Calculated properties

When AgBGeO₄ (I-4, tetragonal) is calculated with DFT-PBEsol, the absorption edge at α = 10 μm⁻¹ is 3.811 eV, the optical reflectivity at a wavelength of 589 nm is 11.66 %, the refractive index n (λ = 589 nm) is 2.037, the imaginary part of the refractive index at 589 nm is 0.013, the refractive index n (λ = 193 nm) is 2.139 and the imaginary part of the refractive index at 193 nm is 0.511.
We ran DFT (r2SCAN) on Ca3WO6 (P21/c) (-1.2% uniaxial strain along [100]) and found that its absorption edge at α = 10 μm⁻¹ is 4.070 eV, its optical reflectivity at a wavelength of 589 nm is 13.95 %, its refractive index n (λ = 589 nm) is 2.193, its imaginary part of the refractive index at 589 nm is 0.000, its refractive index n (λ = 193 nm) is 1.587 and its imaginary part of the refractive index at 193 nm is 0.575.